MnGeTe₃ (#148) (ferromagnetic order) was studied in DFT (LDA) (remark: doubtful: it includes the strain energy of another functional's geometry), where its formation energy equals 0.01 eV/atom.
rocksalt InAs was studied in DFT-r2SCAN, where its formation energy equals -0.16 eV/atom. Experiment gives InAs (F-43m) a formation enthalpy of -58.6 kJ/mol (298 K).